Computed values

Crystal & Space group & expt. & Theory & E$_{f}$ [eV per atom] \\
\hline
SiC & P$\bar{6}$m2 & SiC (phase not stated): formation enthalpy -65.3 kJ/mol (298 K, marked uncertain) & HSE06 hybrid DFT & -0.21 \\
ScCoRu & P4122 & - & r2SCAN meta-GGA & -0.36 \\
RbK₂PrV₂O₈ & C2/c & - & r2SCAN meta-GGA & -2.76 \\
intermetallic NiGa$_{2}$ & I4/mmm & - & r2SCAN meta-GGA & -0.35 \\
Ge$_{18}$AsN$_{23}$ & Pm & - & HSE06 hybrid DFT & -0.03 \\
Sr$_{7}$Mg$_{5}$Si$_{8}$O$_{28}$ & P1 & - & r2SCAN meta-GGA & -3.20 \\
intermetallic MgCrPt$_{2}$ & P4/mmm & - & r2SCAN meta-GGA & -0.61 \\
CsIr(SO4)2 & R-3 & - & HSE06 hybrid DFT & -1.38 \\
LuPtB3 & Cmcm & - & r2SCAN meta-GGA & -0.55 \\
K$_{3}$Ca$_{12}$Bi$_{4}$Se$_{3}$Br$_{9}$ & R32 & - & r2SCAN meta-GGA & -1.78 \\
titanium niobium molybdenum nitride (TiNbMoN$_{3}$) & R3 & - & r2SCAN meta-GGA & -1.28 \\
thorium zirconium oxide (ThZrO$_{4}$) & P2/c & - & r2SCAN0 & -4.02 \\